crystal	symmetry	system	expt.	method	remark	result
KI (100) deposited on IrF3 (10-11)	-	-	-	r2SCAN+rVV10 with HSE06 band edges	-	barrier height for holes going from KI to IrF3 -0.960 eV; barrier height for electrons going from IrF3 to KI 0.521 eV
GdVO4 (110)/BaAu2O4 (100) interface	-	-	-	r2SCAN+rVV10	-	ideal work of separation (W_sep) 1.72 J m-2; shortest nearest-neighbour distance across the interface 2.05 Å; interface dipole Δ -0.161 eV
InP (100) deposited on FeAs2 (101)	-	-	-	r2SCAN+rVV10 with HSE06 band edges	-	barrier height for holes going from InP to FeAs2 -0.444 eV; barrier height for electrons going from FeAs2 to InP -0.386 eV
Be5Zn7P8	P-4m2	-	-	DFT (r2SCAN)	-	average volume per atom 16.1 Å^3/atom
TiNi4IrAl2	No. 139	-	-	DFT (r2SCAN)	-	ΔH_f -0.60 eV/atom
Pt2Si (112)/ZnO (11-20) interface	-	-	-	r2SCAN+rVV10	this method failed a lab check: work of separation	ideal work of separation (W_sep) 1.56 J m-2
Ta5Ni4P4	No. 87	-	-	DFT (r2SCAN)	-	rigidity modulus 123 GPa; Young's modulus 316 GPa
junction between GaAs0.5P0.5 and AlP, strained to GaAs (001)	-	-	-	HSE06 + SOC	-	barrier height for electrons going from GaAs0.5P0.5 to AlP -0.611 eV; barrier height for holes going from GaAs0.5P0.5 to AlP 0.763 eV; calculated band gap of GaAs0.5P0.5 1.73 eV; calculated band gap of AlP 1.89 eV
CoAl(110) on SrO-ended SrTiO3(001) (cubic perovskite structure)	-	-	-	r2SCAN+rVV10 with HSE06 band edges	-	E_c − E_F at the interface 1.13 eV
IrO2 (110)/1L-MoSe2 junction	-	-	-	r2SCAN+rVV10	-	unrelaxed work of adhesion 0.513 J m-2; height of the monolayer above the substrate surface 2.25 Å; contact work function 6.14 eV; sheet-induced vacuum level shift -0.852 eV
SiC (110) (F-43m) deposited on GaP (110)	-	-	-	r2SCAN+rVV10 with HSE06 band edges	-	barrier height for holes going from SiC to GaP -0.914 eV; barrier height for electrons going from GaP to SiC -0.902 eV
Ba2TiSnO6	Fm-3m	-	-	DFT (r2SCAN)	-	bulk modulus 169 GPa
ZrNb3Re4	Im-3m	partner: Zn(0001)	-	r2SCAN+rVV10	-	W_ad on Zn(0001) (r²SCAN+rVV10) 3.62 J m-2; W_ad/W_coh with Zn(0001) (r²SCAN+rVV10) 3.04
amorphous AlBN2 on GaN	-	-	-	dielectric-dependent PBE0	a learned potential made the glass	calculated insulator band gap 4.65 eV
BaF2 (110) deposited on SrTa2O6 (001)	-	-	-	r2SCAN+rVV10 with HSE06 band edges	-	barrier height for holes going from BaF2 to SrTa2O6 -2.17 eV; barrier height for electrons going from SrTa2O6 to BaF2 1.86 eV
Pt on ZnS(001)	-	-	-	DFT (r2SCAN)	-	energy per unit interface area 0.901 J m-2
Nb2B3 (010) on top of Ba2SnO4 (001)	-	-	-	r2SCAN+rVV10 with HSE06 band edges	this method failed a lab check: a barrier's change between two metals on one substrate	E_c − E_F at the interface 0.244 eV; E_F − E_v at the interface 4.18 eV
Ba2Nb5O9 (001)/AlSb (100) interface, fit 2	-	-	-	r2SCAN+rVV10	this method failed a lab check: work of separation	ideal work of separation (W_sep) 1.46 J m-2
ZnF2 (101)/Te2SO7 (110) interface	-	-	-	r2SCAN+rVV10	-	ideal work of separation (W_sep) 0.685 J m-2; shortest nearest-neighbour distance across the interface 1.90 Å; interface dipole Δ -0.127 eV
BP (110)/PbSe (100) interface	-	-	-	r2SCAN+rVV10	-	ideal work of separation (W_sep) 0.675 J m-2; shortest nearest-neighbour distance across the interface 2.08 Å; interface dipole Δ 1.19 eV
Rh2P (110) on top of NaCl (110), fit 3	-	-	-	r2SCAN+rVV10 with HSE06 band edges	this method failed a lab check: a barrier's change between two metals on one substrate	E_c − E_F at the interface 2.33 eV; E_F − E_v at the interface 4.36 eV
Ru2Si on an InAs (001) substrate	-	-	-	DFT (r2SCAN)	-	energy per unit interface area 1.23 J m-2
CuAu3 (100)/SrTiO3 (100) interface	-	-	-	r2SCAN+rVV10	this method failed a lab check: work of separation	ideal work of separation (W_sep) 1.29 J m-2
HfTa5C4	No. 12	-	-	DFT (r2SCAN)	-	magnetization M 0.00 μB/atom
junction between In0.375Ga0.625As0.125Sb0.875 and In0.375Al0.625As0.4375Sb0.5625, strained to GaSb (001)	-	-	-	HSE06 + SOC	-	barrier height for electrons going from In0.375Ga0.625As0.125Sb0.875 to In0.375Al0.625As0.4375Sb0.5625 0.369 eV; barrier height for holes going from In0.375Ga0.625As0.125Sb0.875 to In0.375Al0.625As0.4375Sb0.5625 0.537 eV; calculated band gap of In0.375Ga0.625As0.125Sb0.875 0.300 eV; calculated band gap of In0.375Al0.625As0.4375Sb0.5625 1.21 eV
Mo (100)/tetragonal ZrO2 (001) interface, fit 2	-	-	-	r2SCAN+rVV10	this method failed a lab check: work of separation	ideal work of separation (W_sep) 2.39 J m-2
MgV3O4	No. 115	-	-	DFT (r2SCAN)	-	calculated density 5.13 g/cm^3; energy above the lowest-energy combination of other phases 53 meV per atom; crystal binding energy relative to isolated atoms 5.77 eV/atom
Th6In2O	Fm-3m	(311) surface	-	DFT (r2SCAN)	-	surface energy 1.06 J m-2
Sc2Si2O7 (111) (thortveitite type)–Mo (110) interface	-	-	-	r2SCAN+rVV10	this method failed a lab check: a work of adhesion's change between two substrates	separation work 1.73 J m-2; work of adhesion W_ad (at most 2γ_metal) 1.73 J m-2; Young–Dupré contact angle 119 degrees
Pt (110) on top of Sm2O2Te (103)	-	-	-	r2SCAN+rVV10 with HSE06 band edges	this method failed a lab check: a barrier's change between two metals on one substrate; 4f levels left out	E_c − E_F at the interface 1.18 eV; E_F − E_v at the interface 0.849 eV
P63/mmc NbSe2(0001) on P21/m V2O5(001)	-	-	-	r2SCAN+rVV10	-	shortest nearest-neighbour distance across the interface 3.05 Å; interface dipole Δ -1.47 eV
CdF2 (111) deposited on CaF2 (111)	-	-	the interface of CaF2 with CdF2: conduction band offset 2.9 eV (CaF2's edge is the higher, film, on Si(111), XPS)	r2SCAN+rVV10 with HSE06 band edges	-	barrier height for holes going from CdF2 to CaF2 0.291 eV; barrier height for electrons going from CaF2 to CdF2 -3.98 eV